First-principles data

Au₃Mg₂PdZn₁₀ (#8) by BEEF-vdW (remark: doubtful: it includes the strain energy of another functional's geometry) → energy of mixing from MgPd2Zn5 and MgAu2Zn5 in the Immm structure 3.252 meV/atom